formula; space group; case; method; remark; activation energy of diffusion at a fixed vacancy concentration [eV]
Ni₂Al₃; P3̄m1, #164; vacancy-mediated Na diffusion, Ni-site substitutional–vacancy pair, vacancy also on the Ni site; PBEsol on r²SCAN geometries; "the same calculation in r2SCAN missed its lab check; an upper bound"; 1.37